First-principles data

Formula, Case, Theory, Remark, Energy relative to the wurtzite phase [meV per formula unit]
"Cr-substituted GaN in the layered hexagonal phase, kept flat, with Cr at 4.17% cation-site occupancy", "zero stress, one Ga46Cr2N48 special quasirandom structure (SQS)", r2SCAN+rVV10, not checked against measurements, 446.1
rock salt Al0.75Sc0.25N with Mg on 2.08% of the cation sites and Si on 2.08% of the cation sites, "stress-free, one quasi-random Al34Sc12SiMgN48 cell", HSE06 on r2SCAN+rVV10 geometries, the same calculation in r2SCAN+rVV10 missed its lab check, 166.1
rock salt GaN with Sr on 4.17% of the cation sites and Hf on 4.17% of the cation sites, "stress-free, one quasi-random Ga44Sr2Hf2N48 cell", DFT-PBEsol, the same calculation in r2SCAN+rVV10 missed its lab check, 724.3
planar-constrained hexagonal h-AlN with 16.7% of the cations replaced by Ca and 16.7% by Ge, "zero stress, one Al32Ca8Ge8N48 special quasirandom structure (SQS)", DFT (LDA), not checked against measurements, 245.9
sphalerite-type Al0.75Sc0.25N with As on 8.33% of the anion positions, "zero stress, one Al36Sc12N44As4 special quasirandom structure (SQS)", DFT-PBEsol, not checked against measurements, 104.2
"rock salt-type AlN:Li,Hf (8.33% Li, 16.7% Hf, relative to all cations)", "zero stress, one Al36Hf8Li4N48 special quasirandom structure (SQS)", DFT (LDA), the same calculation in r2SCAN+rVV10 missed its lab check, 58.0
planar-constrained hexagonal h-AlN with 25% of the cations replaced by Zn and 25% by Ge, "zero stress, one Al24Zn12Ge12N48 special quasirandom structure (SQS)", HSE06 on r2SCAN+rVV10 geometries, not checked against measurements, 376.9
zinc blende Al0.75Sc0.25N with C on 2.08% of the anion sites and O on 2.08% of the anion sites, "zero stress, one Al36Sc12CN46O special quasirandom structure (SQS)", HSE06 on r2SCAN+rVV10 geometries, not checked against measurements, 111.3
"ZnS in the layered hexagonal phase, with the layers constrained to be flat", fully relaxed cell, DFT-PBEsol, not checked against measurements, 341.2
planar-constrained hexagonal h-GaN with 37.5% of the cations replaced by Zn and 12.5% by Mo, "zero stress, one Ga24Zn18Mo6N48 special quasirandom structure (SQS)", DFT (r2SCAN), "not checked against measurements; a structure wasn't relaxed in its final electronic state; a structure has almost no gap, so the k-mesh may be too coarse; an electronic state is unsure", 223.9
rock salt ZnO with Ge on 2.08% of the cation sites and compensating vacancies on 2.08% of the cation sites, "stress-free, one quasi-random Zn46GeO48 cell", HSE06 on r2SCAN+rVV10 geometries, the same calculation in r2SCAN+rVV10 missed its lab check, 222.0
layered hexagonal (held flat) AlN with Fe on 4.17% of the cation sites, "stress-free, one quasi-random Al46Fe2N48 cell", DFT (r2SCAN), not checked against measurements, 223.7
rock salt GaN with Li on 12.5% of the cation sites and Hf on 25% of the cation sites, "stress-free, one quasi-random Ga30Hf12Li6N48 cell", DFT-PBEsol, the same calculation in r2SCAN+rVV10 missed its lab check, 249.5
zinc blende GaN with Li on 12.5% of the cation sites and Si on 25% of the cation sites, "stress-free, one quasi-random Ga30Si12Li6N48 cell", r2SCAN+rVV10, not checked against measurements, 43.4
rock salt GaN with Fe on 8.33% of the cation sites, "stress-free, one quasi-random Ga44Fe4N48 cell", DFT-PBEsol, the same calculation in r2SCAN+rVV10 missed its lab check; a structure wasn't relaxed in its final electronic state; an electronic state is unsure, 775.8
zb-Zn0.67Mg0.33O with 4.17% of the cations replaced by Li and 2.08% of the O sites left vacant for charge compensation, "zero stress, one Zn30Mg16Li2O47 special quasirandom structure (SQS)", HSE06 on r2SCAN+rVV10 geometries, not checked against measurements, 38.8